Computed values

[r2SCAN shifted to the HSE06 gap] orthorhombic ScBaLiSe3 (Cmcm, No. 63): index of refraction for a-polarized light (589 nm) = 2.82, refractive index along the b axis at 589 nm = 2.64, index of refraction along c at a wavelength of 589 nm = 2.74
[r2SCAN+rVV10 shifted to the HSE06 gap] orthorhombic C10H8CdN6S2 (Cmce, No. 64): index of refraction for a-polarized light (589 nm) = 1.71, refractive index along the b axis at 589 nm = 1.83, index of refraction along c at a wavelength of 589 nm = 2.08
[r2SCAN shifted to the HSE06 gap+SOC] monoclinic BiRb2HBr6 (Cm, No. 8): index of refraction at 61° to the a-axis for a wavelength of 589 nm = 2.02, refractive index along the b axis at 589 nm = 2.09, principal index of refraction at λ = 589 nm with vibration direction 17° from c = 2.23
[r2SCAN shifted to the HSE06 gap] FrCu3O2 (P-3m1): n(E ⊥ c) at 589 nm = 2.32, index of refraction along c at a wavelength of 589 nm = 1.90
[r2SCAN shifted to the HSE06 gap] orthorhombic CoNa2S2 (Ibam, No. 72): index of refraction for a-polarized light (589 nm) = 2.07, refractive index along the b axis at 589 nm = 2.02, index of refraction along c at a wavelength of 589 nm = 2.27
[r2SCAN shifted to the HSE06 gap] TlAgBeF4 (P21/m): index of refraction at 32° to the a-axis for a wavelength of 589 nm = 1.76, refractive index along the b axis at 589 nm = 1.79, principal index of refraction at λ = 589 nm with vibration direction 24° from c = 1.80
[r2SCAN+rVV10 shifted to the HSE06 gap] monoclinic YTl2KCl6 (P21/c, No. 14): refractive index at 589 nm for light polarized nearly perpendicular to the ab plane = 1.86, index of refraction at 9° to the a-axis for a wavelength of 589 nm = 1.88, refractive index along the b axis at 589 nm = 1.89
[r2SCAN shifted to the HSE06 gap] monoclinic CdAg4Si2S7 (Cc, No. 9): refractive index along the b axis at 589 nm = 2.50, index of refraction at 30° to the a-axis for a wavelength of 589 nm = 2.51, principal index of refraction at λ = 589 nm with vibration direction 33° from c = 2.58
[r2SCAN+rVV10 shifted to the HSE06 gap] monoclinic C12H8F2N2 (P21/c, No. 14): n (λ = 589 nm, E nearly ⊥ bc) = 1.62, refractive index along the b axis at 589 nm = 2.01, principal index of refraction at λ = 589 nm with vibration direction 9° from c = 2.39
[r2SCAN+rVV10 shifted to the HSE06 gap] Rb3P2Br9 (P-3m1): n(E ⊥ c) at 589 nm = 2.77, index of refraction along c at a wavelength of 589 nm = 2.92
[r2SCAN shifted to the HSE06 gap+SOC] tetragonal Bi5AgSr8 (I-4, No. 82): n(E ⊥ c) at 589 nm = 3.54, index of refraction along c at a wavelength of 589 nm = 3.37
[r2SCAN+rVV10 shifted to the HSE06 gap] Ra4Te3Se (Cmmm): index of refraction for a-polarized light (589 nm) = 2.44, refractive index along the b axis at 589 nm = 2.43, index of refraction along c at a wavelength of 589 nm = 2.43
[r2SCAN shifted to the HSE06 gap] orthorhombic ZnCaKF6 (Imma, No. 74): index of refraction for a-polarized light (589 nm) = 2.88, refractive index along the b axis at 589 nm = 1.52, index of refraction along c at a wavelength of 589 nm = 3.19
[r2SCAN shifted to the HSE06 gap] ferroelectric colemanite (CaB3O4(OH)3·H2O): refractive index along the b axis at 589 nm = 1.59, index of refraction at 28° to the a-axis for a wavelength of 589 nm = 1.59, principal index of refraction at λ = 589 nm with vibration direction 49° from c = 1.61; vs experimental value: Ca2B6O11(H2O)5 (colemanite, P21/c): refractive index 1.592 (at 589 nm)
[r2SCAN shifted to the HSE06 gap] tetragonal ZnAgTl2F6 (I4/mmm, No. 139): n(E ⊥ c) at 589 nm = 2.34, index of refraction along c at a wavelength of 589 nm = 1.90
[r2SCAN shifted to the HSE06 gap+SOC] orthorhombic NpTlK2O5 (Immm, No. 71): index of refraction for a-polarized light (589 nm) = 2.08, refractive index along the b axis at 589 nm = 2.11, index of refraction along c at a wavelength of 589 nm = 2.02
[r2SCAN+U+rVV10 shifted to the HSE06 gap] Ti2I5Br (Amm2): index of refraction for a-polarized light (589 nm) = 2.71, refractive index along the b axis at 589 nm = 2.47, index of refraction along c at a wavelength of 589 nm = 2.42
[r2SCAN+rVV10 shifted to the HSE06 gap] Rb2SrSn2S4 (C2/m): index of refraction at 28° to the a-axis for a wavelength of 589 nm = 2.21, principal index of refraction at λ = 589 nm with vibration direction 57° from c = 2.44, refractive index along the b axis at 589 nm = 4.09
[r2SCAN+rVV10 shifted to the HSE06 gap] orthorhombic PtFr2Po2 (Immm, No. 71): index of refraction for a-polarized light (589 nm) = 4.54, refractive index along the b axis at 589 nm = 3.59, index of refraction along c at a wavelength of 589 nm = 2.56
[r2SCAN+rVV10 shifted to the HSE06 gap] rhombohedral SnBi2S4 (R-3m, No. 166): n(E ⊥ c) at 589 nm = 4.93, index of refraction along c at a wavelength of 589 nm = 4.16
[r2SCAN shifted to the HSE06 gap] monoclinic Sr2H3B5O11 (C2, No. 5): principal index of refraction at λ = 589 nm with vibration direction 62° from c = 1.60, refractive index along the b axis at 589 nm = 1.62, index of refraction at 24° to the a-axis for a wavelength of 589 nm = 1.65
[r2SCAN+U shifted to the HSE06 gap] triclinic CoV3P4O16 (P1, No. 1): principal index of refraction at λ = 589 nm with vibration direction 9° from c = 1.26, real part of the refractive index at 589 nm with the electric field 5° off the b axis = 1.79, n (λ = 589 nm, E nearly ⊥ bc) = 1.95
[r2SCAN+rVV10 shifted to the HSE06 gap] NaLi2NpBr6 (R3): n(E ⊥ c) at 589 nm = 1.80, index of refraction along c at a wavelength of 589 nm = 1.81
[r2SCAN shifted to the HSE06 gap] trigonal TiLi2N2 (P-3m1, No. 164): n(E ⊥ c) at 589 nm = 3.37, index of refraction along c at a wavelength of 589 nm = 2.72
[r2SCAN+rVV10 shifted to the HSE06 gap] rhombohedral SnHg2Cl2 (R-3m, No. 166): n(E ⊥ c) at 589 nm = 2.91, index of refraction along c at a wavelength of 589 nm = 2.99
[r2SCAN+rVV10 shifted to the HSE06 gap] monoclinic WB2O6 (C2/m, No. 12): index of refraction at 589 nm for light polarized perpendicular to the ab-plane = 1.90, index of refraction for a-polarized light (589 nm) = 2.16, refractive index along the b axis at 589 nm = 2.16
[r2SCAN+U shifted to the HSE06 gap] Mg4Mn9O13 (R3m): n(E ⊥ c) at 589 nm = 2.01, index of refraction along c at a wavelength of 589 nm = 2.03
[r2SCAN+rVV10 shifted to the HSE06 gap] orthorhombic BaH4S3 (Pmc21, No. 26): index of refraction for a-polarized light (589 nm) = 1.96, refractive index along the b axis at 589 nm = 1.99, index of refraction along c at a wavelength of 589 nm = 1.87
[r2SCAN shifted to the HSE06 gap] monoclinic CsAcH2F6 (C2/c, No. 15): n (λ = 589 nm, E nearly ⊥ bc) = 1.49, refractive index along the b axis at 589 nm = 1.52, principal index of refraction at λ = 589 nm with vibration direction 7° from c = 1.53
[r2SCAN+rVV10 shifted to the HSE06 gap] triclinic C12H9Cl4NO2 (P-1, No. 2): index of refraction at 50° to the a-axis for a wavelength of 589 nm = 1.56, principal index of refraction at λ = 589 nm with vibration direction 34° from c = 2.00, real part of the refractive index at 589 nm with the electric field 36° off the b axis = 2.07
[r2SCAN shifted to the HSE06 gap] SrTaAsO6 (P312): n(E ⊥ c) at 589 nm = 1.96, index of refraction along c at a wavelength of 589 nm = 1.84
[r2SCAN+rVV10 shifted to the HSE06 gap] orthorhombic Y2Te2Se (Ibam, No. 72): index of refraction for a-polarized light (589 nm) = 3.18, refractive index along the b axis at 589 nm = 3.42, index of refraction along c at a wavelength of 589 nm = 3.37